First-principles data

formula, symmetry, functional, remark, result
ordered Ba0.5Sr0.5As3, Cm, r²SCAN with spin–orbit coupling, "The undoped crystal's own electrons and holes change the coefficient by 10 μV/K or more up to 10²⁰ per cm³ at 300 K, up to 10²⁰ at 600 K and up to 10²⁰ at 900 K, and the second set's often at heavier doping and lower temperature too. Those values, of which some even have their sign reversed, hang on the overlap, and on giving electrons and holes the same relaxation time. r2SCAN can close a real gap. HSE06 gives these bands a gap of 0.03 eV", zero-doping Seebeck coefficient at 300 K in the third most conductive principal direction -17 μV/K; zero-doping Seebeck coefficient at 600 K in the third most conductive principal direction -74 μV/K; zero-doping Seebeck coefficient at 900 K in the third most conductive principal direction -121 μV/K
diindium triselenide (In2Se3), Cc, HSE06 with spin–orbit coupling, -, intrinsic electrical conductivity divided by the relaxation time at 900 K 0.00073 ×10¹⁸ per Ω m s